Crystal	Space group	System	Functional	Remark	Result
Ta5NbMo6	No. 71	-3% biaxial strain in the (100) plane	DFT-PBEsol	-	near-Fermi-level density of states (DOS, window half-width ≈ 0.4 eV) 0.655 states/eV per atom; E_strain 36.45 meV per atom; mean in-plane stress σ∥ (positive = tensile) -12.49 GPa
In3CuAl3Ge2	No. 189	-	r²SCAN+rVV10	doubtful: it includes the strain energy of another functional's geometry	formation energy 0.1 eV per atom
BaPdO3	No. 194	-	BEEF-vdW	-	computed band gap 1.4 eV
Fe5Si	No. 12	no spin	DFT-r2SCAN	-	length of lattice vector a 7.999 Å; lattice parameter b 2.482 Å; c-axis lattice parameter 6.736 Å; ρ 8.372 g/cm³; mean NN distance 2.391 Å
C3H7NO2S	No. 19	-	r²SCAN+D3(BJ)-ATM	-	computed direct band gap 5.190 eV
TiRu2Al5	No. 47	-	DFT-HSE06	-	computed band gap 0.0 eV
Sn2SeTe	-	two-dimensional (2D) nanosheet, on the lattice of Ge2SeTe	rev-vdW-DF2	-	mean NN distance 2.878 Å; thickness d from the bottommost to the topmost atom 9.221 Å; average distance from the Sn site to the atoms in its nearest-neighbour shell 2.919 Å
Mg2InVO6	No. 146	-	DFT-HSE06	-	effective mass of electrons 1.27 m_0
Ni2AuIn2	No. 156	at 8 GPa	SevenNet-0 (machine-learned potential)	-	volume per atom 16 Å^3/atom
InAl5P2As4	No. 156	-	PBEsol+SOC	-	reciprocal of the direction-averaged inverse hole effective mass 0.239 m_0
C8H18As2O4	No. 12	at 1 GPa	r²SCAN+D3(BJ)	-	volume per atom 10 Å^3/atom
Ca2ZrPbO6	No. 14	-	DFT-r2SCAN	-	ρ 5.915 g/cm³; mean NN distance 2.151 Å; length of lattice vector a 5.625 Å; lattice parameter b 5.848 Å; c-axis lattice parameter 9.844 Å; cell angle beta (conventional cell) 124.6 °
Pb3Ge3S2Se4	P-3m1	-	DFT-HSE06	-	computed band gap 0.5 eV
MnBr3	R-3	spins ferromagnetic	rev-vdW-DF2	-	net magnetic moment μ 1.0 μ_B/atom
Mg2Cd3Se3Te2	No. 160	-4.5% biaxial strain in the (10-10) plane, other dimensions held	DFT-HSE06	-	computed band gap 1.2 eV
Lu2VNiO6	No. 148	-	DFT-HSE06	-	largest local spin magnetic moment μ_spin 1.694 μ_B